{"compound": "tetragonal ordered In0.2Al0.8N", "space_group": "I-4m2", "method": "DFT-r2SCAN", "remark": "doubtful", "directionally averaged hole effective mass (harmonic mean) [m_0]": 0.805}
{"compound": "Sn2PtS3Se3", "space_group": "P3m1", "method": "r²SCAN+rVV10", "directionally averaged hole effective mass (harmonic mean) [m_0]": 1.188}
{"compound": "Hf2Se4Br3Cl", "space_group": "P1", "method": "r²SCAN+D3(BJ)", "directionally averaged hole effective mass (harmonic mean) [m_0]": 1.770, "highest phonon frequency at q = 0 for the cell used in the calculation [cm-1]": 319.9, "enthalpy of mixing ΔH_mix from the P-1 end members HfSe2Cl2 and HfSe2Br2 [meV per atom]": 2.399}
{"compound": "Sr2V2O7", "space_group": "C2/m", "method": "DFT-PBEsol", "directionally averaged hole effective mass (harmonic mean) [m_0]": 2.819, "Voigt–Reuss–Hill shear modulus [GPa]": 23.63, "Hill-averaged Young's modulus [GPa]": 63.15, "Poisson's ratio νH in the Hill approximation": 0.336, "longitudinal acoustic velocity (polycrystalline average) [km/s]": 5.146}
{"compound": "rhombohedral Pb3Zn2Se5", "space_group": "R3m", "method": "optB88-vdW", "directionally averaged hole effective mass (harmonic mean) [m_0]": 0.551}
{"compound": "rhombohedral ordered Mg0.4Hg0.2Zn0.4Te", "space_group": "R3m", "method": "DFT-PBEsol", "directionally averaged hole effective mass (harmonic mean) [m_0]": 0.195, "Voigt–Reuss–Hill shear modulus [GPa]": 15.14, "Hill-averaged Young's modulus [GPa]": 40.51, "C11 [GPa]": 65.56, "C12 [GPa]": 30.42}
{"compound": "orthorhombic FrK3Br4", "space_group": "Cmmm", "method": "DFT-PBEsol", "remark": "doubtful", "directionally averaged hole effective mass (harmonic mean) [m_0]": 1.315}
{"compound": "trigonal ScInPbI6", "space_group": "P312", "method": "OFR2", "directionally averaged hole effective mass (harmonic mean) [m_0]": 1.362}
{"compound": "KRbRuSe2Cl4", "space_group": "I-4m2", "method": "r²SCAN+D3(BJ)", "remark": "doubtful: the gap is so narrow that the bands may be inverted", "directionally averaged hole effective mass (harmonic mean) [m_0]": 0.565}
{"compound": "monoclinic PtSiS3", "space_group": "C2/m", "method": "rVV10", "directionally averaged hole effective mass (harmonic mean) [m_0]": 0.978, "Voigt–Reuss–Hill shear modulus [GPa]": 12.80, "Hill-averaged Young's modulus [GPa]": 33.95, "Poisson's ratio νH in the Hill approximation": 0.326}
{"compound": "rhombohedral CaCsSCl", "space_group": "R3m", "method": "r²SCAN+rVV10", "remark": "doubtful", "directionally averaged hole effective mass (harmonic mean) [m_0]": 1.745}
{"compound": "Sr2CaTe3", "space_group": "P-3m1", "method": "DFT-PBEsol", "directionally averaged hole effective mass (harmonic mean) [m_0]": 0.317, "Voigt–Reuss–Hill shear modulus [GPa]": 22.74, "Hill-averaged Young's modulus [GPa]": 56.67, "C11 [GPa]": 65.53, "C12 [GPa]": 19.27}